Calculated properties

Task: estimate the HSE06 result for Pb substituting for Si (4-fold site) in La2Pt4AlSi3 in C222 (1 in 9).
Answer: substitution energy E_sub 1.4 eV

Q: What does HSE06 give for vysotskite (PdS) in P42/m, no. 84?
A: The calculated largest energy gap near the Fermi level is 0.856 eV and the calculated HOMO-LUMO gap is 0.856 eV.
Measurements on it find a band gap of 1.6 eV.

Q: What does PET-OMat-S (machine-learned potential) give for Bi10La6NbTi in P-31m, no. 162?
A: The formation energy from the elements is -0.7 eV per atom.

Q: What does HSE06 give for a (11-20) slab of CRhTi2 in R-3m, no. 166 (8.9 Å slab)?
A: The calculated Eg is 0.0 eV.

Task: estimate the r²SCAN result for the (100) surface of Ba2CoB2O6 in C2/m (8.3 Å film) (remark: not the ground state).
Answer: valence band maximum below the vacuum level 3.2 eV

Task: estimate the PBEsol+SOC result for a (0001) thin film of Ni3Rh2 (around 10 Å thick, {111} surface in the parent cubic setting, substitutional Cu on the outermost Ni sites).
Answer: electronic density of states near the Fermi level (within about 0.2 eV) 1.269 states/eV per atom, maximum spin magnetic moment on a single atom 0.719 μB and maximum absolute local orbital moment 0.067 μB

Q: What does r²SCAN give for a (11-20) slab of Cu2Ga2MgSr in P-3m1, no. 164 (4.3 Å slab)?
A: The surface energy per unit area is 1.0 J m-2.

Task: estimate the PBEsol result for an Y-on-Hf substitution in C5HfNbTi3 in I4mm, no. 107 (1 of 5 replaced).
Answer: substitution energy E_sub 2.5 eV

Task: estimate the r²SCAN result for a (110) slab of KNa2Sb in Fm-3m, no. 225 (8.2 Å slab).
Answer: valence band maximum below the vacuum level 3.4 eV

Task: estimate the HISS result for δ-Cr.
Answer: electronic density of states near the Fermi level (within about 0.4 eV) 0.349 states/eV per atom

Task: estimate the HSE06 result for Co2N2Sr in I4/mcm, no. 140.
Answer: calculated Eg 0.0 eV

Task: estimate the PBEsol result for 9R-BaGeO3.
Answer: elastic Debye temperature θD 457.2 K

Q: What does HSE06 give for Ce2Cu2In in P4/mbm, no. 127 (remark: doubtful: it includes the strain energy of another functional's geometry)?
A: The formation energy from the elements is -0.2 eV per atom.

Task: estimate the r²SCAN result for a neutral missing Ga atom (site 6 of 7) in As3Ga7InP5 in Pm, no. 6 (32 atoms per supercell, pure elements as reference).
Answer: E_f 4.5 eV

Q: What does PET-OMAD-S (machine-learned potential) give for a Ge-on-In substitution in Ba5InPt2 in Fmmm, no. 69 (1 of 4 replaced)?
A: The substitution energy E_sub is -0.3 eV.

Q: What does WC give for Ag2InS4Tl in I-4, no. 82?
A: The atomic volume is 25 Å^3/atom.

Q: What does r²SCAN give for a neutral Se antisite on the Te site in Cd2SeTe in P-4m2, no. 115 (periodic cell with 32 atoms)?
A: The mean radial displacement of the defect's first coordination shell (positive outward) is -0.134 angstrom and the maximum host-atom displacement is 0.134 angstrom.

Task: estimate the HSE06 result for a Ni-on-Zn substitution (8-fold site) in GePd4SnZn2 in P4/mmm, no. 123 (1 of 8 replaced).
Answer: electronic density of states near the Fermi level (within about 0.4 eV) 0.315 states/eV per atom

Task: estimate the PBEsol result for the neutral Au self-interstitial in Ag3Au8Ga2 in Cmmm, no. 65 (periodic cell with 26 atoms).
Answer: electronic density of states near the Fermi level (within about 0.4 eV) 0.295 states/eV per atom

Q: What does mBEEF give for Ta4SeS in Imma?
A: The electronic density of states near the Fermi level (within about 0.4 eV) is 0.533 states/eV per atom.

Task: estimate the vdW-DF2 result for Cl2PRh in P3m1, no. 156.
Answer: formation energy from the elements -0.9 eV per atom

Task: estimate the PBEsol result for a (110) slab of CuIrPdTi in F-43m, no. 216 (6.4 Å slab).
Answer: WF 4.7 eV

Task: estimate the SOGGA result for a (110) slab of CoFe2MnNi2 in P4/mmm, no. 123 (6.9 Å slab) (remark: doubtful).
Answer: electronic density of states near the Fermi level (within about 0.2 eV) 1.058 states/eV per atom

Task: estimate the HSE06 result for a neutral Re antisite on the Al site (site 5 of 6) in Al11Re4 in P-1, no. 2 (30-atom cell, Re-rich growth conditions) (remark: doubtful: it includes the strain energy of another functional's geometry).
Answer: E_f 1.3 eV

Q: What does r²SCAN give for Ga substituting for Si (next to 6 Hf and 2 Si) in C49 HfSi2 in Cmcm (12.5% Ga)?
A: The electronic density of states near the Fermi level (within about 0.4 eV) is 0.164 states/eV per atom.

Q: What does PBEsol+SOC give for GaHf3N2 in P63/mmc, no. 194?
A: The electronic density of states near the Fermi level (within about 0.4 eV) is 0.377 states/eV per atom.

Q: What does HSE06 give for C4NSc8 in R-3m, no. 166 (remark: doubtful: the average over energy may be far from the value at the Fermi level itself, and can even change the other way)?
A: The electronic density of states near the Fermi level (within about 0.4 eV) is 0.388 states/eV per atom.

Q: What does HSE06 give for a (010) slab of AgSTl in Pnma, no. 62 (6.5 Å slab)?
A: The CBM depth below vacuum is 3.7 eV.

Q: What does r2SCAN+SOC give for a (110) slab of CaCuGaLa in F-43m, no. 216 (5.1 Å slab)?
A: The WF is 3.0 eV.

Task: estimate the rev-vdW-DF2 result for S2Sn in I41/amd, no. 141.
Answer: calculated largest energy gap near the Fermi level 0.936 eV and calculated HOMO-LUMO gap 0.936 eV
As measured, S2Sn (hexagonal, P-3m1) has a band gap of 2.22 eV (300 K).

Task: estimate the r²SCAN result for an Al-on-Sn substitution in Ni3Sn in I4/mmm, no. 139 (1 of 8 replaced).
Answer: lattice parameter a 3.760 angstrom, cell parameter along the c axis 7.004 angstrom, ⟨dNN⟩ (dopant site, 12-fold coordination) 2.536 angstrom and change in average atomic volume -1.480 %

Task: estimate the r²SCAN result for the (101) surface of Au5Ag4Ge in P4/mmm (5.7 Å film).
Answer: WF 4.7 eV